Simulation summary

rock-salt ScN [Fm-3m], (110) surface, 9.5 Å film / RPBE / electron affinity 2.36 eV
monoclinic As1 Ca4 I2 P1 [C2/m], (010) surface plane, 8.7 Å film / PBE / electron affinity 2.49 eV
monoclinic ordered Sb₂Se₁.₅Te₁.₅ [Pm], 2D sheet, 1 layer / PBE+D3(BJ) / electron affinity 4.15 eV
orthorhombic Lu2 Se3 [Immm], (010) surface plane, 8.3 Å film / r²SCAN / electron affinity 3.74 eV
monoclinic ordered PbS₀.₈Se₀.₂ [C2/m], (100) surface plane, 6.2 Å film / PBE / electron affinity 3.94 eV
trigonal ordered Ga₀.₅Al₀.₅N [P3m1], (112̄0) surface plane, 7.9 Å film / PBE+D3(BJ) / electron affinity 3.48 eV
orthorhombic C1 Li1 [Immm], (010) surface plane, 7.2 Å film / PBEsol / electron affinity 3.64 eV
rutile SnO₂, (001) surface plane, 6.4 Å film / PBEsol / electron affinity 6.05 eV; vs lab value: SnO2 (P42/mnm): electron affinity = 4.9 eV